First-principles data

CaO in Fm-3m, no. 225, in shear on (111) along [11-2], other stresses relaxed
functional: PBEsol
remark: past the first instability in r2SCAN
true shear stress at a shear strain of 21%: 16.1 GPa
true shear stress at a shear strain of 24.5%: 17.8 GPa
true shear stress at a shear strain of 28%: 19.3 GPa
true shear stress at a shear strain of 31.5%: 20.4 GPa
true shear stress at a shear strain of 35%: 21.1 GPa
true shear stress at a shear strain of 38.5%: 21.5 GPa

TaN in P-62m, ε-phase structure, in shear on (01-10) along [0001], other stresses relaxed
functional: r2SCAN
remark: past the first instability in r2SCAN
true shear stress at a shear strain of 21%: 31.0 GPa
true shear stress at a shear strain of 24.5%: 32.0 GPa
true shear stress at a shear strain of 28%: 31.6 GPa
true shear stress at a shear strain of 31.5%: 29.0 GPa

AlNi3 in Pm-3m, no. 221, L12 structure, in shear on (111) along [11-2], other stresses relaxed
functional: PBEsol
true shear stress at a shear strain of 1.4%: 0.89 GPa
true shear stress at a shear strain of 3.5%: 2.05 GPa
true shear stress at a shear strain of 7%: 3.40 GPa
true shear stress at a shear strain of 10.5%: 4.05 GPa

AlN in F-43m, no. 216, in shear on (111) along [1-10], other stresses relaxed
functional: r2SCAN
true shear stress at a shear strain of 1.4%: 1.31 GPa
true shear stress at a shear strain of 3.5%: 3.21 GPa
true shear stress at a shear strain of 7%: 6.14 GPa
true shear stress at a shear strain of 10.5%: 8.60 GPa
true shear stress at a shear strain of 14%: 10.5 GPa
true shear stress at a shear strain of 17.5%: 12.0 GPa

IrSi in Pnma, no. 62, MnP-type structure, axes b < a < c, in shear on (101) along [010], other stresses relaxed
functional: RPBE
remark: past the first instability in r2SCAN
true shear stress at a shear strain of 24.5%: 4.85 GPa

NbAl3 in I4/mmm, D022 structure, in shear on (001) along [010], other stresses relaxed
functional: PBEsol
true shear stress at a shear strain of 21%: 17.5 GPa

Al2Pt in Fm-3m, no. 225, fluorite-type structure, in shear on (111) along [1-10], other stresses relaxed
functional: r2SCAN
true shear stress at a shear strain of 1.4%: 0.56 GPa
true shear stress at a shear strain of 3.5%: 1.37 GPa
true shear stress at a shear strain of 7%: 2.53 GPa
true shear stress at a shear strain of 8.8%: 2.86 GPa

WSe2 in P63/mmc, 2H polytype, in shear on (10-10) along [-12-10], other stresses relaxed
functional: optB88-vdW
true shear stress at a shear strain of 1.4%: 1.00 GPa
true shear stress at a shear strain of 3.5%: 2.45 GPa
true shear stress at a shear strain of 7%: 4.70 GPa
true shear stress at a shear strain of 10.5%: 6.56 GPa
true shear stress at a shear strain of 14%: 7.98 GPa
true shear stress at a shear strain of 17.5%: 8.75 GPa

RuSi in Pm-3m, no. 221, in shear on (110) along [1-11], other stresses relaxed
functional: PBEsol
remark: past the first instability in r2SCAN
true shear stress at a shear strain of 14%: 16.8 GPa
true shear stress at a shear strain of 17.5%: 18.4 GPa
true shear stress at a shear strain of 19.7%: 18.6 GPa
true shear stress at a shear strain of 21%: 18.5 GPa
true shear stress at a shear strain of 22.8%: 18.2 GPa
true shear stress at a shear strain of 24.5%: 17.7 GPa

CdS in P6_3mc, no. 186, wurtzite structure, in shear on (0001) along [1-100], other stresses relaxed
functional: r2SCAN
true shear stress at a shear strain of 21%: 2.47 GPa
true shear stress at a shear strain of 24.5%: 2.64 GPa
true shear stress at a shear strain of 28%: 2.73 GPa
true shear stress at a shear strain of 31.5%: 2.69 GPa
true shear stress at a shear strain of 35%: 2.43 GPa

GaSb in F-43m, no. 216, in shear on (111) along [11-2], other stresses relaxed
functional: RPBE
true shear stress at a shear strain of 21%: 3.23 GPa
true shear stress at a shear strain of 24.5%: 3.36 GPa
true shear stress at a shear strain of 28%: 3.39 GPa
true shear stress at a shear strain of 31.5%: 3.36 GPa
true shear stress at a shear strain of 35%: 3.29 GPa

RuO2 in P42/mnm, rutile-type structure, in shear on (010) along [001], other stresses relaxed
functional: r2SCAN
remark: run without spin, though a magnetic state lies lower at the highest stress
true shear stress at a shear strain of 1.4%: 1.72 GPa
true shear stress at a shear strain of 3.5%: 4.31 GPa
true shear stress at a shear strain of 7%: 8.58 GPa
true shear stress at a shear strain of 10.5%: 12.8 GPa
true shear stress at a shear strain of 14%: 16.8 GPa
true shear stress at a shear strain of 17.5%: 20.7 GPa

TiO2 in P4_2/mnm, no. 136, rutile-type structure, in shear on (110) along [001], other stresses relaxed
functional: RPBE
remark: past the first instability in r2SCAN
true shear stress at a shear strain of 3.5%: 3.86 GPa
true shear stress at a shear strain of 7%: 7.64 GPa
true shear stress at a shear strain of 10.5%: 11.2 GPa
true shear stress at a shear strain of 14%: 14.5 GPa
true shear stress at a shear strain of 17.5%: 17.2 GPa
true shear stress at a shear strain of 21%: 18.9 GPa

Al3Zr in I4/mmm, no. 139, D023 structure, in shear on (001) along [010], other stresses relaxed
functional: RPBE
true shear stress at a shear strain of 28%: 4.34 GPa

AlNi in Pm-3m, no. 221, in shear on (112) along [11-1], other stresses relaxed
functional: RPBE
true shear stress at a shear strain of 1.4%: 0.64 GPa
true shear stress at a shear strain of 3.5%: 1.71 GPa
true shear stress at a shear strain of 7%: 3.73 GPa
true shear stress at a shear strain of 10.5%: 5.99 GPa

BeTe in F-43m, no. 216, in shear on (111) along [11-2], other stresses relaxed
functional: PBEsol
true shear stress at a shear strain of 1.4%: 0.47 GPa
true shear stress at a shear strain of 3.5%: 1.14 GPa
true shear stress at a shear strain of 7%: 2.14 GPa
true shear stress at a shear strain of 10.5%: 3.00 GPa
true shear stress at a shear strain of 14%: 3.73 GPa
true shear stress at a shear strain of 17.5%: 4.32 GPa

BaTiO3 in P4mm, tetragonal perovskite structure, in shear on (010) along [101], other stresses relaxed
functional: RPBE
remark: in r2SCAN the structure is unstable, or nearly so, even before it's strained; the structure may change to another form before the highest stress
true shear stress at a shear strain of 38.5%: 7.61 GPa

CoSi2 in Fm-3m, no. 225, fluorite-type structure, in shear on (110) along [1-10], other stresses relaxed
functional: RPBE
remark: past the first instability in r2SCAN
true shear stress at a shear strain of 42%: 22.0 GPa
true shear stress at a shear strain of 45.5%: 23.5 GPa
true shear stress at a shear strain of 49%: 24.1 GPa
true shear stress at a shear strain of 52.5%: 24.0 GPa
true shear stress at a shear strain of 56%: 22.8 GPa

InSb in F-43m, no. 216, in shear on (111) along [1-10], other stresses relaxed
functional: RPBE
true shear stress at a shear strain of 21%: 2.53 GPa
true shear stress at a shear strain of 24.5%: 2.71 GPa
true shear stress at a shear strain of 28%: 2.84 GPa
true shear stress at a shear strain of 30%: 2.86 GPa
true shear stress at a shear strain of 31.5%: 2.86 GPa
true shear stress at a shear strain of 33.2%: 2.78 GPa

SnAg3 in Pmmn, no. 59, D0a structure, axes b < c < a, in shear on (010) along [100], other stresses relaxed
functional: RPBE
true shear stress at a shear strain of 12.2%: 1.94 GPa
true shear stress at a shear strain of 14%: 1.91 GPa
true shear stress at a shear strain of 17.5%: 1.78 GPa

LiF in Fm-3m, no. 225, in shear on (110) along [1-10], other stresses relaxed
functional: RPBE
true shear stress at a shear strain of 1.4%: 0.33 GPa
true shear stress at a shear strain of 3.5%: 0.80 GPa
true shear stress at a shear strain of 7%: 1.54 GPa
true shear stress at a shear strain of 10.5%: 2.15 GPa

AlAs in F-43m, no. 216, under a constant hydrostatic tension of 2 GPa, in shear on (111) along [11-2], other stresses relaxed, stress and strain counted from the hydrostatic state
functional: RPBE
true shear stress at a shear strain of 21%: 4.73 GPa
true shear stress at a shear strain of 24.5%: 5.16 GPa
true shear stress at a shear strain of 28%: 5.51 GPa
true shear stress at a shear strain of 31.5%: 5.79 GPa
true shear stress at a shear strain of 35%: 5.95 GPa
true shear stress at a shear strain of 38.5%: 6.00 GPa

BAs in F-43m, no. 216, in shear on (110) along [1-10], other stresses relaxed
functional: PBEsol
true shear stress at a shear strain of 1.4%: 1.45 GPa
true shear stress at a shear strain of 3.5%: 3.60 GPa
true shear stress at a shear strain of 7%: 7.13 GPa
true shear stress at a shear strain of 10.5%: 10.4 GPa
true shear stress at a shear strain of 14%: 13.3 GPa
true shear stress at a shear strain of 17.5%: 15.7 GPa

Ru in P6_3/mmc, no. 194, in shear on (10-11) along [-12-10], other stresses relaxed
functional: RPBE
remark: past the first instability in r2SCAN
true shear stress at a shear strain of 14%: 20.8 GPa
true shear stress at a shear strain of 17.5%: 23.1 GPa
true shear stress at a shear strain of 18.8%: 23.4 GPa
true shear stress at a shear strain of 21%: 22.7 GPa
true shear stress at a shear strain of 24.5%: -4.08 GPa